First-principles data

With PBEsol, we obtain for tetragonal (P42/nmc) HfO2 with uncompensated vacancies on 4.69% of the O sites (stress-free, Hf32O61 cell) (remark: not checked against measurements) a smallest pseudocubic lattice constant of 5.036 Å, a median of the three pseudocubic lattice parameters of 5.037 Å and a longest pseudocubic lattice parameter of 5.156 Å.
Calculations on tetragonal (P42/nmc) ZrO2 with Be on 3.12% of the cation sites and compensating vacancies on 1.56% of the O sites (clamped to the polar phase's (001) plane at 0% biaxial strain, in its own lowest orientation, one quasi-random Zr31BeO63 cell) with r2SCAN+rVV10 (remark: not checked against measurements; the tetragonal cell is distorted, and is tetragonal only on average) yield a smallest pseudocubic lattice constant of 5.072 Å, a median of the three pseudocubic lattice parameters of 5.077 Å and a longest pseudocubic lattice parameter of 5.270 Å.
With PBEsol, we obtain for tetragonal (P42/nmc) HfO2:Ta,N with Ta at a cation-site fraction of 12.5% and N at an anion-site fraction of 6.25% (stress-free, one quasi-random Hf28Ta4O60N4 cell) (remark: not checked against measurements; the tetragonal cell is distorted, and is tetragonal only on average) a smallest pseudocubic lattice constant of 5.051 Å, a median of the three pseudocubic lattice parameters of 5.060 Å and a longest pseudocubic lattice parameter of 5.196 Å.
With LDA, we obtain for Si:ZrO2, monoclinic P21/c, with Si on 3.12% of cation sites and uncompensated V_O on 1.56% of O sites (stress-free, one quasi-random Zr31SiO63 cell) (remark: not checked against measurements) a smallest pseudocubic lattice constant of 5.077 Å, a median of the three pseudocubic lattice parameters of 5.155 Å and a longest pseudocubic lattice parameter of 5.248 Å.
With PBEsol, we obtain for Mg-doped antipolar orthorhombic Pbca HfO2 with 3.12% Mg on the cation sites and 1.56% charge-compensating O vacancies on the O sites (clamped to the polar phase's (111) plane at -3% biaxial strain, in its own lowest orientation, one quasi-random Hf31MgO63 cell) (remark: not checked against measurements) a smallest pseudocubic lattice constant of 4.945 Å, a median of the three pseudocubic lattice parameters of 5.009 Å and a longest pseudocubic lattice parameter of 5.156 Å.
Calculations on ZrO2 in the tetragonal P42/nmc structure with Gd replacing 6.25% of the cations, charge-balanced by vacancies on 1.56% of the O sites (clamped to the polar phase's (111) plane at -1% biaxial strain, in its own lowest orientation, one quasi-random Zr30Gd2O63 cell) with r2SCAN (remark: not checked against measurements) yield a smallest pseudocubic lattice constant of 5.099 Å, a median of the three pseudocubic lattice parameters of 5.111 Å and a longest pseudocubic lattice parameter of 5.217 Å.
Calculations on the monoclinic P21/c phase of HfO2 with 3.12% uncompensated vacancies on the O sublattice (clamped to the polar phase's (001) plane at 0% biaxial strain, in its own lowest orientation, Hf32O62 cell) with r2SCAN (remark: not checked against measurements) yield a smallest pseudocubic lattice constant of 5.028 Å, a median of the three pseudocubic lattice parameters of 5.245 Å and a longest pseudocubic lattice parameter of 5.263 Å.
With r2SCAN, we obtain for Cr-doped antipolar orthorhombic Pbca ZrO2 with 12.5% Cr on the cation sites and 3.12% charge-compensating O vacancies on the O sites (stress-free, one quasi-random Zr28Cr4O62 cell) (remark: not checked against measurements) a smallest pseudocubic lattice constant of 5.040 Å, a median of the three pseudocubic lattice parameters of 5.062 Å and a longest pseudocubic lattice parameter of 5.218 Å.
Calculations on antipolar orthorhombic (Pbca) HfO2 where Sc occupies 6.25% of the cation sites and the O sublattice has 1.56% compensating and 1.56% uncompensated vacancies (stress-free, one quasi-random Hf30Sc2O62 cell) with r2SCAN (remark: not checked against measurements) yield a smallest pseudocubic lattice constant of 5.007 Å, a median of the three pseudocubic lattice parameters of 5.063 Å and a longest pseudocubic lattice parameter of 5.222 Å.
With PBEsol, we obtain for Pb:HfO2 in the non-polar Pbcn phase, with Pb on 3.12% of cation sites and compensating V_O on 1.56% of O sites (stress-free, one quasi-random Hf31PbO63 cell) (remark: not checked against measurements) a smallest pseudocubic lattice constant of 4.914 Å, a median of the three pseudocubic lattice parameters of 5.207 Å and a longest pseudocubic lattice parameter of 5.710 Å.
Calculations on the antipolar Pbca polymorph of ZrO2 co-substituted with gadolinium (6.25% of metal sites) and scandium (6.25% of metal sites) and compensated by oxygen vacancies (3.12% of oxygen sites) (stress-free, one quasi-random Zr28Gd2Sc2O62 cell) with r2SCAN+rVV10 (remark: not checked against measurements) yield a smallest pseudocubic lattice constant of 5.076 Å, a median of the three pseudocubic lattice parameters of 5.117 Å and a longest pseudocubic lattice parameter of 5.247 Å.
With LDA, we obtain for cerium-doped ZrO2, antipolar orthorhombic phase (Pbca), dopant concentration 18.8% of cation sites (stress-free, one quasi-random Zr26Ce6O64 cell) a smallest pseudocubic lattice constant of 5.085 Å, a median of the three pseudocubic lattice parameters of 5.112 Å and a longest pseudocubic lattice parameter of 5.248 Å.
Calculations on aluminum and titanium co-doped monoclinic ZrO2 (P21/c) on 12.5% and 6.25% of cation sites respectively, with 3.12% of O sites vacant for charge compensation (stress-free, one quasi-random Zr26Al4Ti2O62 cell) with PBEsol (remark: not checked against measurements) yield a smallest pseudocubic lattice constant of 5.093 Å, a median of the three pseudocubic lattice parameters of 5.138 Å and a longest pseudocubic lattice parameter of 5.284 Å.
With r2SCAN+rVV10, we obtain for non-polar orthorhombic (Pbcn) HfO2 with V on 12.5% of the cation sites and compensating vacancies on 3.12% of the cation sites (stress-free, one quasi-random Hf27V4O64 cell) (remark: not checked against measurements) a smallest pseudocubic lattice constant of 4.850 Å, a median of the three pseudocubic lattice parameters of 5.156 Å and a longest pseudocubic lattice parameter of 5.664 Å.
With r2SCAN+rVV10, we obtain for ZrO2 in the tetragonal P42/nmc phase with 6.25% aluminum and 6.25% tantalum substitution on the cation sublattice (clamped to the polar phase's (001) plane at -2% biaxial strain, in its own lowest orientation, one quasi-random Zr28Al2Ta2O64 cell) (remark: not checked against measurements; the tetragonal cell is distorted, and is tetragonal only on average) a smallest pseudocubic lattice constant of 4.919 Å, a median of the three pseudocubic lattice parameters of 5.117 Å and a longest pseudocubic lattice parameter of 5.167 Å.
With PBEsol, we obtain for P42/nmc tetragonal Hf0.5Zr0.5O2 containing 6.25% germanium on the metal sites (clamped to the polar phase's (111) plane at -2% biaxial strain, in its own lowest orientation, one quasi-random Hf15Zr15Ge2O64 cell) (remark: not checked against measurements; the tetragonal cell is distorted, and is tetragonal only on average) a smallest pseudocubic lattice constant of 5.049 Å, a median of the three pseudocubic lattice parameters of 5.055 Å and a longest pseudocubic lattice parameter of 5.200 Å.
With r2SCAN, we obtain for monoclinic (P21/c) ZrO2 with N on 1.56% of the anion sites and F on 1.56% of the anion sites (stress-free, Zr32O62NF cell) (remark: not checked against measurements) a smallest pseudocubic lattice constant of 5.164 Å, a median of the three pseudocubic lattice parameters of 5.220 Å and a longest pseudocubic lattice parameter of 5.340 Å.
Calculations on cerium-doped ZrO2, antipolar orthorhombic phase (Pbca), dopant concentration 9.38% of cation sites (stress-free, one quasi-random Zr29Ce3O64 cell) with PBEsol yield a smallest pseudocubic lattice constant of 5.066 Å, a median of the three pseudocubic lattice parameters of 5.113 Å and a longest pseudocubic lattice parameter of 5.270 Å.
Calculations on Sb-doped monoclinic ZrO2 (P21/c) with Sb on 18.8% of cation sites and charge-compensating vacancies on 4.69% of O sites (stress-free, one quasi-random Zr26Sb6O61 cell) with HSE06 (remark: not checked against measurements) yield a smallest pseudocubic lattice constant of 5.174 Å, a median of the three pseudocubic lattice parameters of 5.233 Å and a longest pseudocubic lattice parameter of 5.418 Å.
With LDA, we obtain for ZrO2 in the polar orthorhombic Pca2_1 phase (clamped to the polar phase's (111) plane at 0% biaxial strain, in its own lowest orientation) (remark: not checked against measurements) a smallest pseudocubic lattice constant of 5.016 Å, a median of the three pseudocubic lattice parameters of 5.030 Å and a longest pseudocubic lattice parameter of 5.214 Å.
Calculations on (Gd, Ta) co-doped monoclinic HfO2 (P21/c) with 6.25% Gd and 6.25% Ta on the cation sites (stress-free, one quasi-random Hf28Gd2Ta2O64 cell) with PBEsol (remark: not checked against measurements) yield a smallest pseudocubic lattice constant of 5.112 Å, a median of the three pseudocubic lattice parameters of 5.193 Å and a longest pseudocubic lattice parameter of 5.282 Å.
With r2SCAN+rVV10, we obtain for the P21/c monoclinic phase of ZrO2 with Ti dopants occupying 6.25% of cation sites (clamped to the polar phase's (001) plane at -2% biaxial strain, in its own lowest orientation, one quasi-random Zr30Ti2O64 cell) (remark: not checked against measurements) a smallest pseudocubic lattice constant of 4.940 Å, a median of the three pseudocubic lattice parameters of 5.159 Å and a longest pseudocubic lattice parameter of 5.342 Å.
With r2SCAN, we obtain for antipolar orthorhombic (Pbca) ZrO2 with Lu on 12.5% of the cation sites and Ta on 12.5% of the cation sites (stress-free, one quasi-random Zr24Lu4Ta4O64 cell) (remark: not checked against measurements) a smallest pseudocubic lattice constant of 5.042 Å, a median of the three pseudocubic lattice parameters of 5.100 Å and a longest pseudocubic lattice parameter of 5.261 Å.
With r2SCAN+rVV10, we obtain for silicon-doped Hf0.5Zr0.5O2, antipolar orthorhombic phase (Pbca), dopant concentration 3.12% of cation sites (stress-free, one quasi-random Zr16Hf15SiO64 cell) (remark: not checked against measurements) a smallest pseudocubic lattice constant of 5.002 Å, a median of the three pseudocubic lattice parameters of 5.065 Å and a longest pseudocubic lattice parameter of 5.223 Å.